Computed values

| formula | system | theory | remark | E(+1/0) − E_V, with E_V of Si [eV] | E(0/-1) − E_V, with E_V of Si [eV] |
|---|---|---|---|---|---|
| near-interfacial V_O (F added) in Si4O5N2/Si(001) | 0.6 Å into the Si from interface 2 | r2SCAN | one site in one model; the same calculation in HSE06 missed its lab check | 0.24 | 0.67 |